- Ba3MoO6 in C2/m: vdW-DF3-opt1 theoretical minimum vertical band gap 2.407 eV